{"formula": "AsSe2", "sg": "C2", "xc": "r2SCAN+rVV10", "calculated monolayer Eg,dir − Eg [eV]": 0.15, "single-layer E_vac − E_VBM (E_vac − EF for a metal) [eV]": 5.47, "vacuum level difference across the freestanding monolayer [eV]": 0.00, "calculated bulk-to-monolayer band-gap widening [eV]": 0.73, "net magnetic moment per unit area of a freestanding monolayer [μB per nm²]": 0}
{"formula": "InAsTe3", "sg": "R3m, #160", "xc": "optB86b-vdW", "calculated monolayer Eg,dir − Eg [eV]": 0.42, "single-layer E_vac − E_VBM (E_vac − EF for a metal) [eV]": 5.23, "vacuum level difference across the freestanding monolayer [eV]": 0.38, "calculated bulk-to-monolayer band-gap widening [eV]": 0.199, "net magnetic moment per unit area of a freestanding monolayer [μB per nm²]": 0}
{"formula": "tellurium disulfide (TeS2)", "sg": "R-3m, #166", "xc": "r2SCAN+rVV10", "calculated monolayer Eg,dir − Eg [eV]": 0.72, "single-layer E_vac − E_VBM (E_vac − EF for a metal) [eV]": 6.21, "vacuum level difference across the freestanding monolayer [eV]": 0.00, "calculated bulk-to-monolayer band-gap widening [eV]": 0.28, "net magnetic moment per unit area of a freestanding monolayer [μB per nm²]": 0}
{"formula": "silicon monoselenide (SiSe)", "sg": "Cmc21, #36", "xc": "rev-vdW-DF2", "calculated monolayer Eg,dir − Eg [eV]": 0.04, "single-layer E_vac − E_VBM (E_vac − EF for a metal) [eV]": 5.07, "vacuum level difference across the freestanding monolayer [eV]": 0.00, "calculated bulk-to-monolayer band-gap widening [eV]": 0.18, "net magnetic moment per unit area of a freestanding monolayer [μB per nm²]": 0}